First-principles data

Calculations on NaLiMg2B2N4 in C222 with RPA@r2SCAN yield a formation energy referenced to the I-4m2 phases of LiMgBN2 and NaMgBN2 of -1.787 meV/atom.